Relaxed structures from a DFT study of a free-standing (001) film of 6 cation layers cut from polar orthorhombic (Pca21) HfO2; polar axis c, 1×2 cell, with 2 × (OH⁻ added on the positive face and H⁺ added on the negative face), doped with 1 Al for Hf and 1 F for O per 52 Å² cell

They can include metastable forms, forms that only their symmetry keeps from distorting, and reference structures, such as a clean host or a free molecule. Many lattices were held, and may come from another functional. Learned potentials proposed many of the starting structures, and made any amorphous part.

A film (1 Al, 1 F, 4 H, 23 Hf and 49 O atoms), relaxed in r2SCAN+rVV10:
78
Lattice="5.0147 0 0 0 10.4495 0 0 0 30" pbc="T T F"
H 1.411 1.83 7.017
O 2.035 1.196 7.403
O 2.586 4.052 7.438
H 3.348 4.67 7.389
O 4.542 5.893 8.078
O 0.507 8.502 8.162
O 0.18 3.124 8.277
O 4.264 0.503 8.676
Hf 3.419 2.353 8.69
Hf 1.079 4.809 8.736
Hf 1.076 10.312 8.789
Hf 3.944 7.601 8.896
O 2.259 6.414 9.753
O 2.671 9.062 9.778
O 2.072 1.238 10.002
O 2.574 3.774 9.965
O 0.299 4.535 10.658
O 4.606 7.108 10.671
O 0.37 9.706 10.734
O 4.401 2.009 10.788
Hf 3.6 0.162 11.121
Hf 3.513 5.275 11.188
Hf 1.408 7.964 11.165
Hf 1.213 2.702 11.276
O 2.618 3.905 12.448
O 2.228 6.515 12.421
O 2.725 9.11 12.402
O 2.211 1.259 12.475
O 4.509 5.775 13.039
O 4.57 0.564 13.084
O 0.401 8.35 13.097
O 0.336 3.187 13.153
Hf 3.604 2.316 13.688
Hf 1.234 5.007 13.707
Hf 3.673 7.561 13.731
Hf 1.281 10.167 13.692
O 2.645 3.778 14.882
O 2.243 1.125 14.995
O 2.289 6.307 15.042
O 2.666 8.945 15.01
O 0.213 4.476 15.494
O 4.621 6.9 15.531
O 0.257 9.651 15.48
O 4.557 1.899 15.62
Al 3.607 5.196 15.815
Hf 1.284 2.838 16.13
Hf 1.271 7.897 16.17
Hf 3.615 0.091 16.262
O 2.881 4.288 17.275
O 2.276 1.565 17.488
F 4.823 8.411 17.6
O 2.382 9.382 17.623
O 2.085 6.822 17.766
O 4.687 0.748 17.978
O 0.516 3.526 18.016
Hf 3.753 2.663 18.411
Hf 1.434 5.191 18.871
Hf 1.367 0.297 19.002
Hf 3.403 7.921 18.995
O 4.688 6.237 19.217
O 2.927 3.978 19.771
O 2.892 1.48 19.94
O 4.948 9.058 20.048
O 2.441 9.38 20.191
O 2.401 6.661 20.405
O 0.403 1.342 20.592
O 0.586 4.239 20.691
Hf 1.947 2.82 21.25
Hf 4.005 5.388 21.165
Hf 3.953 10.438 21.364
Hf 1.194 8.245 21.578
O 4.98 6.804 22.148
O 3.027 4.093 22.314
O 2.577 1.172 22.491
O 2.956 8.768 22.545
O 0.408 9.798 22.518
H 1.871 0.587 22.844
H 3.599 8.196 22.983
